Simulation summary

Q: What does PBEsol give for ordered Si0.5Sn0.5 [P3m1]?
A: The compression modulus is 62 GPa.

Q: What does PBE give for W3NbO8 [P2/m]?
A: The compression modulus is 271 GPa.

Q: What does SevenNet-l3i5+D3(BJ) (machine-learned potential) give for ordered InTe0.5Se0.25S0.25 [P3m1]?
A: The compression modulus is 28 GPa.

Task: estimate the MACE-MPA-0 (machine-learned potential) result for Zr7Pb2O16 [R-3].
Answer: compression modulus 181 GPa

Q: What does MACE-MPA-0 (machine-learned potential) give for OsSr2GeO6 [Fm-3m]?
A: The compression modulus is 158 GPa.

Q: What does MACE-MPA-0 (machine-learned potential) give for Cr2Mo2CN3 [P-3m1]?
A: The compression modulus is 388 GPa.

Task: estimate the MACE-MPA-0 (machine-learned potential) result for TiAg [Pm-3m].
Answer: compression modulus 102 GPa

Q: What does r2SCAN give for B1 yttrium bismuthide?
A: The compression modulus is 59 GPa.